Calculated properties

r2SCAN meta-GGA run on monoclinic NaH2N in Cm finished: computed band gap Eg = 2.7 eV
HSE06 hybrid DFT run on monoclinic ZrSeTe in C2/m, +1.6% uniaxial strain along [100] (remark: doubtful) finished: computed band gap Eg = 0.2 eV